orthorhombic VNb₂C₂ (Immm, no. 71) / HSEsol+SOC / N(E) within ~0.2 eV of EF: 0.307 states/eV per atom
tetragonal ZrNi₂P₂ (I4/mmm, no. 139), -1% isotropic strain within the (100) plane / MS-B86bl / N(E) within ~0.2 eV of EF: 0.301 states/eV per atom / ΔE vs. the undeformed cell: 2.933 meV atom⁻¹ / half-trace of the in-plane stress tensor (compression negative): -3.791 GPa
rhombohedral KRhF₆ (R-3, no. 148), 10 GPa / WC / N(E) within ~0.2 eV of EF: 0.680 states/eV per atom / degree of spin polarisation around EF: -99.72 % / maximum atom-resolved spin moment: 1.159 μ_B
orthorhombic TiCu₄Al (Cmmm, no. 65) / HISS+SOC / N(E) within ~0.2 eV of EF: 0.213 states/eV per atom